r2SCAN+rVV10 predicts that B12 Na2 Si3 (P4_2/mmc) has a total magnetic moment per atom of 0.0 μB/atom.

r2SCAN predicts that Ag1 F1 Sr1 Te1 (P4/nmm) has a total magnetic moment per atom of 0.0 μB/atom.

r2SCAN predicts that Hf1 Mo6 Nb5 (P4/mmm) has a total magnetic moment per atom of 0.0 μB/atom.

r2SCAN+U gives K1 O12 Pb4 V3 (P6_3) a total magnetic moment per atom of 0.0 μB/atom.

r2SCAN predicts that Al8 Be2 O16 Si1 (R3m) has a total magnetic moment per atom of 0.0 μB/atom.

r2SCAN predicts that Co2 Mn1 Nb1 (Fm-3m) has a total magnetic moment per atom of 1.5 μB/atom.

PBEsol predicts that B2 Ti1 V1 (Amm2) has a total magnetic moment per atom of 0.0 μB/atom.

PBEsol gives Al1 Co1 Fe1 Si1 (F-43m) a total magnetic moment per atom of 0.0 μB/atom.